First-principles data

| Compound | Space group | Theory | Remark | Formation energy referenced to the C2/c phases of LiSbS2 and LiSbSe2 [meV per atom] |
|---|---|---|---|---|
| monoclinic LiSbSeS | Cc | PET-OMat-S (machine-learned potential) | doubtful: the cell and its end members may not have kept one structure | -1.380 |